## YNi3Zn9 (C2/m), (001) surface, another cut, no spin
r2SCAN results
specific surface energy: 1.33 J m-2